Simulation summary

When the point defect C_N (site 3 of 3) in Ga4N3P (Pm) (1 out of 12) is calculated with r2SCAN (remark: doubtful), the net spin moment of the cell is 0.259 μB and the largest spin moment on one atom is 0.034 μB.
We ran v2-sregTM on a (110)-oriented surface of Nb3Au (P4/mmm) (film 11.9 angstroms in thickness) and found that its density of states within about 0.2 eV of the Fermi level is 0.934 states/eV per atom.
We ran HSE06 on K2AgAuZrTe4 (C222) and found that its mean distance from Au to its 4 nearest neighbours is 2.786 Å.
We ran LDA on Mo substituting for Hf (14-fold site) in Hf6CoP2 (P31m) (1 in 18) (remark: doubtful: it includes the strain energy of another functional's geometry) and found that its substitution energy is 0.39 eV.
When a 2D sheet of nickel phosphorus triselenide (R-3) (1 monolayer) is calculated with HSE06+D3 (remark: not the ground state), the cleavage energy is 0.23 J/m2.
When In3Ga4P6As (Cm) is calculated with HSE06, the calculated widest gap near the Fermi level is 1.772 eV and the calculated gap between filled and empty levels is 1.772 eV.
When Sc6Se2S3 (C2/m) is calculated with PBEsol, the volume is 19.2 Å³/atom.
We ran HSE06 on the point defect Br_C in Ti3AlC (Pm-3m) (doped with 25% bromine) and found that its density of states within about 0.4 eV of the Fermi level is 0.524 states/eV per atom.
When As substituting for Si in Sc3Si2 (P4/mbm) (1 in 12) is calculated with PBEsol, the substitution energy is -0.92 eV.
When a (100)-oriented surface of MgHfBi (P4/nmm) (film 4.3 angstroms in thickness) is calculated with HISS+SOC, the calculated band gap is 0.00 eV.
We ran r2SCAN on a (311)-oriented surface of MoCr (Fd-3m) (film 3.6 angstroms in thickness) (remark: doubtful) and found that its mean distance to the nearest neighbour is 2.300 Å, its distance between the film's outermost nuclei is 2.155 Å and its shortest distance between two atoms is 2.182 Å.
We ran SevenNet-l3i5 (machine-learned potential) on the point defect Ga_Zn (site 3 of 4) in BeZn4Te5 (R3m) (1 out of 16) and found that its substitution energy is 0.20 eV.
We ran r2SCAN on the (001) surface of InHBr (C2/m) (8.9 Å film) and found that its ionization potential is 5.66 eV.
When the neutral point defect Vac_Y in YTaN2O (Pmc21) (40-atom supercell) is calculated with DD-RSH-CAM, the calculated gap between filled and empty levels is 2.213 eV, the net spin moment of the cell is 1 μB and the largest spin moment on one atom is 0.669 μB.
We ran PBEsol on ordered Zn0.25Cd0.75Se2 (R-3) (remark: doubtful) and found that its mean electronic relative permittivity is 12.92 and its long-wavelength refractive index (mean over directions) is 3.595.
We ran r2SCAN on a (110)-oriented surface of MgTiIrAl (F-43m) (film 8.8 angstroms in thickness) and found that its work function is 4.00 eV.
We ran r2SCAN on the point defect Pb_Bi in Pd6CuBi (P4/mmm) (1 out of 4) and found that its density of states within about 0.4 eV of the Fermi level is 0.860 states/eV per atom.
We ran PBEsol on the point defect Pb_In (12-fold site) in BaPt4In6 (P-6m2) (1 out of 18) and found that its substitution energy is 0.53 eV.
We ran PBEsol on the neutral point defect Hf_Al (site 2 of 2) in Hf12ZrAl3 (P4/mmm) (32-atom supercell) and found that its density of states within about 0.4 eV of the Fermi level is 1.044 states/eV per atom.
When Cu3NiAl4 (P4/mmm) is calculated with r2SCAN+rVV10 (remark: doubtful: it includes the strain energy of another functional's geometry), the formation energy is -0.34 eV/atom.
When the point defect Na_Mo in beta-Mn-type Mo3Al2C (1 out of 12) is calculated with HSE06, the substitution energy is 2.11 eV.
When Cu7GaAl4 (P-1) is calculated with r2SCAN+D3(BJ)-ATM, the density of states within about 0.4 eV of the Fermi level is 0.210 states/eV per atom.
We ran HSE06 on the neutral point defect Vac_Y in Y2FeAl4Ge2 (I4/mmm) (36-atom supercell) and found that its density of states within about 0.4 eV of the Fermi level is 0.317 states/eV per atom.
We ran MACE-MPA-0 (machine-learned potential) on Mg2Ga2AlVS6Se2 (Cm) and found that its volume is 23.5 Å³/atom.